Simulation summary

Task: estimate the HSE06 hybrid DFT result for F on N's site next to In on Ga's site in wurtzite GaN (P63mc) (in its lowest form at each charge) (remark: not checked against measurements).
Answer: ΔE^f (q = +2, EF = Ev, hydrostatic, ΔV/V0 = -1.5%) 245 meV, ΔE^f (q = +2, EF = Ev, hydrostatic, ΔV/V0 = +1.5%) -241 meV, change in defect formation energy at -2% biaxial strain in the (001) plane for charge state +2, with the Fermi level at the VBM 619 meV, change in defect formation energy at +2% biaxial strain in the (001) plane for charge state +2, with the Fermi level at the VBM -354 meV, formation energy at -1% strain under [100] uniaxial stress relative to the unstrained crystal, charge state +2, energetically most favourable orientation, Fermi level at the valence band maximum 170 meV and formation energy at +1% strain under [100] uniaxial stress relative to the unstrained crystal, charge state +2, energetically most favourable orientation, Fermi level at the valence band maximum -52 meV

Q: What does PBEsol on r2SCAN+rVV10 geometries give for Sr substituting for Hf at a (011)-oriented head-to-tail 90° domain wall in ferroelectric orthorhombic HfO2 (Pca21) (domains related by the b/c axis swap (a,c,b), defect charge -2, position (0, 0, 0) in the non-polar parent unit cell, 74 Å² of wall per defect, wall motion without O leaving its cation tetrahedron) (remark: not checked against measurements; the periodic cell distorts the wall's potential step; the wall slides freely from some places; uncorrected for its images' field, which can attract the wall)?
A: The overall DW propagation barrier across the defect site (easier direction) is 0.417 eV and the ΔE_barrier for the DW to pass the defect, overall, harder direction is 0.582 eV.

Q: What does transition-state theory on PBEsol give for a single Cl adatom on Ir(110) (remark: the same calculation in r2SCAN+rVV10 missed its lab check on barriers; a lower route may have been missed)?
A: The site-to-site jump frequency per path along the easiest direction at 25 °C is 3.3e+06 s⁻¹, the site-to-site jump frequency per path along the easiest direction at 100 °C is 6.7e+07 s⁻¹, the site-to-site jump frequency per path along the easiest direction at 250 °C is 2e+09 s⁻¹ and the site-to-site jump frequency per path along the easiest direction at 400 °C is 1.3e+10 s⁻¹.

Task: estimate the r2SCAN with semicore states result for an O atom (bonded to 3 Ga at 1.86 to 1.90 Å) in non-crystalline Ga-Zn oxide of metal composition Ga:Zn = 2:1 (melt-quench model no. 8, without defects) (remark: such values missed their lab check; a learned potential made the glass).
Answer: ¹⁷O NMR quadrupolar coupling parameter C_Q 5.37 MHz

Q: What does transition-state theory on PBEsol with r2SCAN+rVV10's prefactor give for a single Mn adatom on Rh(100) (remark: the same calculation in r2SCAN+rVV10 missed its lab check on barriers)?
A: The site-to-site jump frequency per path along the easiest direction at 25 °C is 3.4 s⁻¹, the site-to-site jump frequency per path along the easiest direction at 100 °C is 870 s⁻¹, the site-to-site jump frequency per path along the easiest direction at 250 °C is 490000 s⁻¹ and the site-to-site jump frequency per path along the easiest direction at 400 °C is 1.6e+07 s⁻¹.

Task: estimate the r2SCAN+rVV10 result for the removal of one surface atom as TiF4(g) on rearranged form of bare C54-TiSi2(001), after adsorbing 7.7 F per nm² (1.57 nm² cell) (remark: not checked against measurements; a rebuilt layer, which a real surface needn't reach; an upper bound).
Answer: minimum removal energy over the sites sampled, any ligands coming from the surface 3.49 eV

Q: What does r2SCAN molecular dynamics give for one impact of a neutral 5 eV Cl atom on Si(100)-(2×1), with one Cl on each dimer atom (incident along the normal, on a line that passes 1.91 Å from Si 1.2 Å below the top and 0.14 Å from Si 2.5 Å below the top, slab at 0 K, depths below the host's highest atom, negative above it) (remark: one trajectory, not a mean)?
A: The potential energy change at 1.3 fs is -0.28 eV, the potential energy change at 13 fs is -0.26 eV, the potential energy change at 24.9 fs is -0.01 eV, the potential energy change at 37.2 fs is 0.38 eV, the potential energy change at 50 fs is 0.46 eV and the potential energy change at 62.9 fs is 0.07 eV.

Q: What does r2SCAN-D4/SMD//B3LYP-D4 give for the aqueous cleavage of the Si-N bond of Si(NHSiH3)2(NH2)-NH2 (a cluster model of silicon nitride) by HF2⁻ with NH4⁺ (3 further explicit waters, etchant at 1 mol/L, its parts already together, associative path) (remark: this method missed its lab check)?
A: The complexation free energy at 25 °C (reactant complex minus separated reactants) is 4.4 kJ/mol, the first transition-state free energy referenced to the reactants at infinite separation (silicon–fluorine bond formation, 25 °C) is 18.2 kJ/mol, the ΔG(separated reactants → intermediate adduct) at 25 °C is -40.6 kJ/mol, the ΔG of TS2 vs. separated reactants (Si–N cleavage, 25 °C) is -14.8 kJ/mol and the relative free energy of the product complex (PC) at 25 °C, with the sum of the isolated reactants set to zero is -77.8 kJ/mol.

Q: What does ωB97M-V/C-PCM//B3LYP-D4 give for the aqueous cleavage of the Si-O bond of Si(OH)3-OH by H3PO4 (2 further explicit waters, etchant at 1 mol/L, associative path) (remark: this method missed its lab check)?
A: The complexation free energy at 25 °C (reactant complex minus separated reactants) is 7.4 kJ/mol, the first transition-state free energy referenced to the reactants at infinite separation (silicon–oxygen bond formation, 25 °C) is 35.0 kJ/mol, the Gibbs free energy of the first intermediate (adduct) relative to the separated reactants at 25 °C is 33.1 kJ/mol, the G_rel of the 2nd TS (H transfer, 25 °C, reference: reactants at infinite separation) is 50.4 kJ/mol, the Gibbs free energy change from the separated reactants to the second intermediate, an adduct, at 25 °C is 36.4 kJ/mol and the relative Gibbs energy of TS3 (Si-O scission, 25 °C, separated reactants = 0) is 36.0 kJ/mol.

Q: What does r2SCAN+rVV10 give for C2H4(ads) on clean Al(111) (adsorbed without dissociation, 0.91/nm²)?
A: The surface deformation energy is 0.31 eV, the deformation energy of the adsorbate is 2.31 eV, the interaction energy of the deformed adsorbate and surface is -3.06 eV, the change in nonlocal dispersion energy on adsorption is -0.16 eV, the adsorption-induced change in zero-point energy is 0.01 eV and the highest harmonic vibrational frequency of the adsorbate is 3070 cm-1.

Task: estimate the HISS result for cobalt incorporated on the boron sublattice (CoB) in c-BN (net spin moment: 2 μB for charge 0, 3 μB for charge -1) (remark: this method missed its lab check).
Answer: acceptor ionization energy (−/0) 2.31 eV and trap depth Ec − Et (−/0) 4.34 eV

Task: estimate the HSE06 hybrid DFT result for the zirconium-chlorine pair (ZrAl–ClO) in α-Al2O3 (No. 167) (charge +1, spin 1/2, about C1 symmetry, nucleus: O with 3 Al at 1.85 to 2.04 Å and 1 Zr at 2.20 Å, 2.2 Å from the atom with the most spin).
Answer: ¹⁷O A-tensor eigenvalue of smallest magnitude 0.48 MHz, ¹⁷O HFC principal value Aii (second largest in magnitude) 0.96 MHz, ¹⁷O HFC principal value Aii (greatest in magnitude) -9.30 MHz and core spin-polarisation contribution to A_iso(¹⁷O) 1.47 MHz